DFT results

gas-phase reaction InH₂(OH)⁻ → InH₂ + OH⁻ | ωB97M-V//ωB97X-D3(BJ) (remark: not checked against measurements) | 0 K dissociation energy: 2.78 eV
reaction SnCl₃(NC₄H₈)⁺(g) → SnCl₂(NC₄H₈)⁺(g) + Cl(g), ligand: pyrrolidino | ωB97M-V//ωB97X-D3(BJ) (remark: not checked against measurements; the ion is at best metastable) | 0 K dissociation energy: 3.18 eV
gas-phase dissociation SiMe(OEt)2⁻ → SiMe(OEt)⁻ + OEt | ωB97M-V//ωB97X-D3(BJ) (remark: not checked against measurements; a structure keeps a stray imaginary mode) | 0 K dissociation energy: 4.41 eV
the gas-phase dissociation ZrI2⁺ → ZrI⁺ + I | ωB97M-V//ωB97X-D3(BJ) (remark: not checked against measurements) | 0 K dissociation energy: 3.18 eV
gas-phase dissociation CuCp(thf)⁺ → Cu(thf) + Cp⁺, thf: tetrahydrofuran | ωB97M-V//ωB97X-D3(BJ) (remark: not checked against measurements; the double hybrid and the other functionals disagree) | 0 K dissociation energy: 4.98 eV
gas-phase dissociation Al(CH2SiMe3)Cl2⁻ → AlCl2 + CH2SiMe3⁻ | ωB97M-V//ωB97X-D3(BJ) (remark: not checked against measurements) | 0 K dissociation energy: 3.67 eV
gas-phase dissociation Hf(NEt2)3⁻ → Hf(NEt2)2 + NEt2⁻ | ωB97M-V//ωB97X-D3(BJ) (remark: not checked against measurements; more diffuse functions might bind the anion more) | 0 K dissociation energy: 3.23 eV
gas-phase dissociation InMe2(dmp)⁻ (rearranged) → InMe(dmp) + CH3⁻, dmp: 3-dimethylaminopropyl | ωB97M-V//ωB97X-D3(BJ) (remark: not checked against measurements; the ion is at best metastable; a dipole-bound anion wouldn't show in this basis) | 0 K dissociation energy: 2.39 eV
gas-phase dissociation CoCl2(SMe2)⁺ → CoCl2⁺ + Me2S | ωB97M-V//ωB97X-D3(BJ) (remark: not checked against measurements; a ground state's spin is unsure) | 0 K dissociation energy: 2.69 eV
the gas-phase dissociation SiHFCl2⁻ → SiHCl2⁻ + F | ωB97M-V//ωB97X-D3(BJ) (remark: not checked against measurements) | 0 K dissociation energy: 4.47 eV
Cl⁺ elimination from IrCl₂⁺ in vacuum to yield IrCl | ωB97M-V//ωB97X-D3(BJ) (remark: not checked against measurements) | 0 K dissociation energy: 6.83 eV
gas-phase dissociation Ta(OEt)5⁻ → Ta(OEt)4 + OEt⁻ | ωB97M-V//ωB97X-D3(BJ) (remark: not checked against measurements; the ion is at best metastable) | 0 K dissociation energy: 2.82 eV
dissociation of HfFCl₂⁻ into HfFCl⁻ and Cl in the gas phase | ωB97M-V//ωB97X-D3(BJ) (remark: not checked against measurements) | 0 K dissociation energy: 5.32 eV
reaction ZrI⁻(g) → Zr(g) + I⁻(g) | ωB97M-V//ωB97X-D3(BJ) (remark: not checked against measurements; an atom's spin-orbit lowering may be too small) | 0 K dissociation energy: 1.45 eV
H⁻ + SiClBrI dissociation channel of isolated SiHClBrI⁻ | ωB97M-V//ωB97X-D3(BJ) (remark: not checked against measurements) | 0 K dissociation energy: 4.05 eV
gas-phase dissociation Pd(O2CH)⁻ (rearranged) → Pd + O2CH⁻ | ωB97M-V//ωB97X-D3(BJ) (remark: not checked against measurements) | 0 K dissociation energy: 0.89 eV
gas-phase dissociation BH2(SiMe3)⁻ → BH2 + SiMe3⁻ | ωB97M-V//ωB97X-D3(BJ) (remark: not checked against measurements) | 0 K dissociation energy: 3.50 eV
the gas-phase dissociation ZnMe(OPh)⁻ → Zn(OPh)⁻ + CH3 | ωB97M-V//ωB97X-D3(BJ) (remark: not checked against measurements) | 0 K dissociation energy: 1.22 eV
reaction Si(SH)₂⁺(g) → Si(SH)(g) + SH⁺(g) | ωB97M-V//ωB97X-D3(BJ) (remark: not checked against measurements) | 0 K dissociation energy: 5.28 eV
gas-phase dissociation MoCpCl(CO)3⁻ → MoCl(CO)3⁻ + Cp | ωB97M-V//ωB97X-D3(BJ) (remark: not checked against measurements) | 0 K dissociation energy: 1.71 eV
gas-phase dissociation WO(OMe)⁺ → WO + OCH3⁺ (rearranged) | ωB97M-V//ωB97X-D3(BJ) (remark: not checked against measurements; a ground state's spin is unsure) | 0 K dissociation energy: 3.71 eV
gas-phase dissociation Mo(EtCp)2⁻ → Mo(EtCp)⁻ + EtCp | ωB97M-V//ωB97X-D3(BJ) (remark: not checked against measurements) | 0 K dissociation energy: 5.06 eV
reaction TiHF₂⁺(g) → TiHF⁺(g) + F(g) | ωB97M-V//ωB97X-D3(BJ) (remark: not checked against measurements) | 0 K dissociation energy: 4.89 eV
gas-phase dissociation AlCl2(OSiH3)⁺ → AlCl2 + SiH3O⁺ (rearranged) | ωB97M-V//ωB97X-D3(BJ) (remark: not checked against measurements) | 0 K dissociation energy: 1.14 eV
the gas-phase dissociation Ru(acac)(cod)⁺ → Ru(cod)⁺ + acac, acac: acetylacetonato, cod: 1,5-cyclooctadiene | ωB97M-V//ωB97X-D3(BJ) (remark: not checked against measurements) | 0 K dissociation energy: 3.86 eV
reaction PdO(OH)⁺(g) → Pd(OH)⁺(g) + O(g) | ωB97M-V//ωB97X-D3(BJ) (remark: not checked against measurements; unsure, as CCSD(T) disagrees; spin-contaminated) | 0 K dissociation energy: 1.49 eV
gas-phase dissociation GaMe2Et⁻ → GaMeEt + CH3⁻ | ωB97M-V//ωB97X-D3(BJ) (remark: not checked against measurements; the ion is at best metastable) | 0 K dissociation energy: 2.99 eV
the gas-phase dissociation B(SH)⁻ → B⁻ + SH | ωB97M-V//ωB97X-D3(BJ) (remark: not checked against measurements) | 0 K dissociation energy: 4.23 eV
the gas-phase dissociation ZrPhCl3⁻ → ZrPhCl2⁻ + Cl | ωB97M-V//ωB97X-D3(BJ) (remark: not checked against measurements; a ground state's spin is unsure) | 0 K dissociation energy: 5.27 eV
gas-phase fragmentation [V(OH)₃]⁺ → [V(OH)₂]⁺ + OH | ωB97M-V//ωB97X-D3(BJ) (remark: not checked against measurements) | 0 K dissociation energy: 3.76 eV
F⁺ formation from TeF⁺ by Te loss in the gas phase | ωB97M-V//ωB97X-D3(BJ) (remark: not checked against measurements) | 0 K dissociation energy: 11.74 eV
the gas-phase dissociation SiF3(NH3)⁻ (in loosely held pieces) → SiF2(NH3)⁻ (as loosely held pieces) + F | ωB97M-V//ωB97X-D3(BJ) (remark: not checked against measurements) | 0 K dissociation energy: 6.65 eV